Calculated properties

## amorphous Ga-Zn oxide (Ga:Zn = 5:1), O atom (of those within 4 Å) whose 1s level changes most at an O vacancy (charge +2)
r2SCAN ΔSCF results
remark: not checked against measurements; a learned potential made the glass; some sites include a lasting rearrangement of the glass
O 1s binding energy shift scatter (1σ, 7 sites): 0.58 eV

## InGaZnO4 (amorphous, low density, 5.53 g/cm³), hydroxyl's O at an O vacancy holding two H (charge +2)
r2SCAN ΔSCF results
remark: a learned potential made the glass; some sites include a lasting rearrangement of the glass
O 1s binding energy shift scatter (1σ, 8 sites): 0.39 eV